Simulation summary

We ran DFT-r2SCAN on UPS in Pmma and found that its ΔE_f is -1.49 eV atom⁻¹.